Within r2SCAN meta-GGA, Sr3Sc2O5Cl2 [I4/mmm] is found to have a magnitude of the Cl quadrupole coupling constant of 2.28 MHz and a max. NQR freq. (Cl) of 1.14 MHz.
indium tantalum fluoride (InTa2F11) [Ibam] was studied in r2SCAN meta-GGA, where its magnitude of the Ta quadrupole coupling constant equals 3610 MHz and its max. NQR freq. (Ta) equals 750 MHz.
the Pd-Pt-Cu compound Pd2PtCu [Cmcm] was studied in r2SCAN meta-GGA, where its magnitude of the Cu quadrupole coupling constant equals 1.95 MHz and its max. NQR freq. (Cu) equals 1.01 MHz.
Within r2SCAN meta-GGA, Li2TiSiO5 [P4/nmm] is found to have a magnitude of the Ti quadrupole coupling constant of 10.4 MHz, a max. NQR freq. (Ti) of 2.23 MHz, a principal component of the electric field gradient at the silicon site of 0.28 ×10²¹ V/m² and an asymmetry parameter of the electric field gradient at Si of 0.00.